Simulation summary

[LDA] InNaO2 (No. 166), +1% uniaxial strain along [0001]: volume per atom = 12.0 Å3/atom
[PBEsol] CNb2Ru (No. 194): elastic stiffness coefficient c33 = 467.9 GPa, elastic stiffness coefficient c44 = 60.52 GPa, νH = 0.349, polycrystalline longitudinal sound velocity = 6.374 km/s, aggregate shear-wave velocity VS = 3.066 km/s, θD from elastic constants = 430.6 K
[PET-OMAD-S (machine-learned potential)] HfWNbC3 (P3m1): volume per atom = 11.1 Å3/atom
[r2SCAN] bcc Ta, +1% biaxial strain in the (001) plane: room-temperature resistivity = 15.2 μΩ cm; vs measured: unstrained Ta (Im-3m): resistivity = 13.1 μΩ cm (293 K)
[PET-OMAD-S (machine-learned potential)] zincblende BeTe: polycrystalline longitudinal sound velocity = 4.624 km/s, aggregate shear-wave velocity VS = 2.740 km/s, θD from elastic constants = 321.9 K
[PBEsol] AlGaN2 (No. 156): volume per atom = 10.9 Å3/atom
[PET-OMat-S (machine-learned potential)] CWZr (No. 156): elastic stiffness coefficient c44 = 71.78 GPa, νH = 0.307, polycrystalline longitudinal sound velocity = 5.415 km/s, aggregate shear-wave velocity VS = 2.859 km/s, θD from elastic constants = 390.6 K
[WC] Nb6GaSn (Pm-3) (remark: doubtful: it includes the strain energy of another functional's geometry): formation energy referenced to the Pm-3n phases of Nb3Sn and Nb3Ga = 14.37 meV per atom